Task: estimate the HSE06 result for the (001) surface of SrSi2O5 in Cmce (ending in Sr over 2 O, from the bulk band edges).
Answer: electron affinity -0.38 eV

Task: estimate the r2SCAN+rVV10 result for the (131) surface of MnSn5Se6 in C2/m (ending in Se over MnSn5Se4, from the bulk band edges).
Answer: electron affinity 3.86 eV

Task: estimate the r2SCAN result for a (101)-oriented scheelite-type BaWO4 surface (outermost layer Ba, subsurface O, from the bulk band edges).
Answer: electron affinity 0.66 eV

Task: estimate the HSE06 result for a (010)-oriented Ba4GeSiS8 surface in Pmc21 (outermost layer Ba, subsurface 2 S, from the bulk band edges).
Answer: electron affinity 1.59 eV